Calculated properties

compound & symmetry & system & functional & remark & result \\
\hline
YSc7 & Fm-3m & La substituting for Y, 1 in 4 & DFT (LDA) & - & electronic density of states near the Fermi level (within about 0.4 eV) 1.854 states/eV per atom \\
Ag₄In₅ & C2/m, #12 & Zn_In (10-fold site), substitution level 1/15 & DFT-r2SCAN & - & electronic density of states near the Fermi level (within about 0.4 eV) 0.297 states/eV per atom \\
GaIn₂Zr & P4/mmm, #123 & Nb_Zr, substitution level 1/8 & DFT-PBEsol & - & electronic density of states near the Fermi level (within about 0.4 eV) 0.434 states/eV per atom \\
Au₁₃In₃ & P6̄m2, #187 & Cd_In (site 1 of 2), substitution level 1/6 & DFT-PBEsol & - & electronic density of states near the Fermi level (within about 0.4 eV) 0.290 states/eV per atom \\
FeMn₇ & Fm3̄m, #225 & - & DFT-r2SCAN & - & electronic density of states near the Fermi level (within about 0.4 eV) 0.782 states/eV per atom; spin polarization P close to the Fermi level -57.70 %; maximum spin magnetic moment on a single atom 3.731 μB \\
CoPdTi₂ & P4/mmm, #123 & - & r²SCAN+rVV10 & - & electronic density of states near the Fermi level (within about 0.4 eV) 0.949 states/eV per atom; spin polarization P close to the Fermi level 15.98 %; maximum spin magnetic moment on a single atom 1.327 μB \\
AuPdTi₆ & Pm3̄, #200 & Cu_Pd, substitution level 1/4 & DFT (LDA) & - & electronic density of states near the Fermi level (within about 0.4 eV) 1.247 states/eV per atom \\
Ir₂NbRu & P4/mmm, #123 & neutral Nb_Ru, calculated in a cell of 32 atoms & SOGGA & - & electronic density of states near the Fermi level (within about 0.4 eV) 0.708 states/eV per atom \\
CuSbF6 & P-31c & Ni substituting for Cu, 1 in 6 & DFT-r2SCAN & - & electronic density of states near the Fermi level (within about 0.4 eV) 0.165 states/eV per atom; spin polarization P close to the Fermi level -32.16 %; cell spin magnetic moment 1.939 μB; maximum spin magnetic moment on a single atom 1.721 μB \\
AuMg₂Rh & Fm3̄m, #225 & neutral v_Au, calculated in a cell of 32 atoms & HISS & - & electronic density of states near the Fermi level (within about 0.4 eV) 0.289 states/eV per atom \\
tetragonal C₂Y & - & - & BEEF-vdW & - & electronic density of states near the Fermi level (within about 0.4 eV) 0.270 states/eV per atom \\
CrOs₄RuV₆ & Imm2, #44 & - & r²SCAN+rVV10 & - & electronic density of states near the Fermi level (within about 0.4 eV) 1.007 states/eV per atom; mixing enthalpy with respect to Immm V₆CrRu₅ and Immm V₆CrOs₅ -6.004 meV per atom \\
PbYb & P4/mmm, #123 & neutral v_Yb, calculated in a cell of 32 atoms & DFT-PBEsol & doubtful & electronic density of states near the Fermi level (within about 0.4 eV) 4.620 states/eV per atom \\
GeNi₂ & P6₃/mmc, #194 & Co_Ni (14-fold site), substitution level 1/24 & BLYP & - & electronic density of states near the Fermi level (within about 0.4 eV) 0.573 states/eV per atom \\
Ag₅Ca₄Mg & P4/mmm, #123 & Cd_Mg, substitution level 1/4 & BEEF-vdW & - & electronic density of states near the Fermi level (within about 0.4 eV) 0.559 states/eV per atom \\
AlBa₂ & I4/mmm, #139 & neutral Baᵢ, calculated in a cell of 27 atoms & DFT-r2SCAN & - & electronic density of states near the Fermi level (within about 0.4 eV) 0.853 states/eV per atom \\